DFT results

Compound	Symmetry	System	Theory	Result
C18H10Ca2CuO14	P-1	-	r2SCAN+rVV10	ΔHf -0.90 eV atom⁻¹
NiRh4CuGa2	P4/mmm	-	DFT-r2SCAN	Re(ε) at 633 nm -4.5; imaginary part of the relative permittivity at 633 nm 25
Ba2MnInTe5	Cmc21	-	r2SCAN+rVV10	local magnetic moment on Mn 4.23 μ_B
CaZnPF	No. 129	-	r2SCAN shifted to the HSE06 gap	calculated energy difference ΔE (absorption onset minus band gap) 1.25 eV; direct optical absorption onset E_onset at 10 μm⁻¹ 3.63 eV; direct-transition absorption coefficient α(589 nm) 0.00 per μm; ideal solar cell efficiency η (thickness L = 0.5 μm, direct absorption) 2.2 %
Ca3Ni4Ge4	No. 71	-	DFT-r2SCAN	Re(ε) at 633 nm -5.1; imaginary part of the relative permittivity at 633 nm 10
CuGeO3	P-1	-	DFT-r2SCAN	net spin moment 0.00 μB per atom
Mg6Sn2Ge	No. 71	-	DFT-r2SCAN	average QTAIM charge of Mg 1.53 e; average QTAIM charge of Sn -3.03 e; average QTAIM charge of Ge -3.09 e
La3Pd4Sb4	No. 71	Mössbauer hyperfine parameters of 121Sb	DFT-r2SCAN	site-averaged isomer shift δIS (rel. to InSb) 1.62 mm/s